{"formula": "amorphous In-Ga mixed oxide with a molar In-to-Ga ratio of 1:5", "case": "Ga atom (bonded to 4 O at 1.84 to 1.90 Å) (the lower in coupling of 2 such), quenched sample no. 5, free of defects", "xc": "r²SCAN with semicore states", "remark": "such values missed their lab check; a learned potential made the glass", "⁷¹Ga C_Q [MHz]": -18.4}
{"formula": "amorphous In-Ga mixed oxide with a molar In-to-Ga ratio of 2:1", "case": "Ga atom (bonded to 4 O; 3.04 Å from the defect) at interstitial H (charge -1; as H on metal; nearest metals In at 1.8 Å, Ga at 2.5 Å, Ga at 2.8 Å, Ga at 2.9 Å and Ga at 3.0 Å)", "xc": "HSE06 on r²SCAN geometries", "remark": "such values missed their lab check; a learned potential made the glass; usually not the lowest form at this charge; includes a lasting rearrangement of the glass", "⁷¹Ga C_Q [MHz]": 23.3}